{"formula": "Ta3WRu2", "sg": "P4/mmm", "xc": "PET-MAD-S 1.6 (machine-learned potential)", "ΔHf [eV atom⁻¹]": -0.31}
{"formula": "MoFeRhNi", "sg": "I-4m2", "case": "point defect V_{Fe}^0, 36-atom cell", "xc": "r2SCAN meta-GGA", "N(E) within ~0.4 eV of EF [states/eV per atom]": 0.687, "spin polarisation of the electronic states near the Fermi level [%]": -22.75, "total magnetization of the cell [μ_B]": 20.96, "maximum local spin moment [μ_B]": 2.911}
{"formula": "CsKLiAlH6", "sg": "F-43m", "xc": "AM05", "reciprocal of the direction-averaged inverse hole effective mass [m₀]": 0.667, "arithmetic mean of the Voigt and Reuss shear moduli [GPa]": 16.92, "Young's modulus (Voigt–Reuss–Hill average) [GPa]": 41.93, "maximum zone-centre vibrational frequency of the computational cell [cm⁻¹]": 1377, "Poisson's ratio (Voigt–Reuss–Hill average)": 0.239, "longitudinal wave speed cL in a polycrystal [km/s]": 4.330}
{"formula": "Sc6IrCo5", "sg": "C2/m", "case": "point defect Pt_{Co} (site 1 of 3), 1 in 15", "xc": "DFT-LDA", "remark": "doubtful: the smearing may have much effect on the result", "total magnetization of the cell [μ_B]": 0.018, "maximum local spin moment [μ_B]": 0.004}